DFT results

Compound; Space group; System; Method; Theoretical band gap E_g [eV]
RbLiCdS2; C2/m; (010) surface, 6.3 Å film; HSE06; 2.13
Ti4CoCu3; I4mm; (100) surface, 10.7 Å film; r²SCAN+rVV10; 0.00
AuSn₅Sb₄ (gold tin antimonide); I4/mmm; (100) surface, 8.5 Å film; HSE06; 0.00
intermetallic HfCo₆Zn₅; -; slab model of the (010) surface, about 12 Å thick ({110} on the underlying cubic axes); HSE06; 0.00